compound & symmetry & case & method & result \\
\hline
TiSi2 & Cmcm & anti-site disordering, long-range order parameter 0.75, where 1 is ordered and 0 random & DFT (PBEsol) & typical Ti–Ti NN distance 2.86 Å; typical distance d(Ti–Si) to the closest Si atom 2.54 Å; typical Si–Si NN distance 2.45 Å \\
Al3Ti & I4/mmm & random vacancies on the Al sublattice, D022 structure, 6.2 per 100 lattice sites, or 8% of the Al sites & DFT (PBEsol) & typical Ti–Ti NN distance 3.78 Å; typical distance d(Ti–Al) to the closest Al atom 2.68 Å; typical Al–Al NN distance 2.69 Å \\
TiSi & Pnma & randomly placed Si atoms on Ti sites, 3.1 per 100 lattice sites, or 6% of the Ti sites & DFT (PBEsol) & typical Ti–Ti NN distance 3.16 Å; typical distance d(Ti–Si) to the closest Si atom 2.54 Å; typical Si–Si NN distance 2.39 Å \\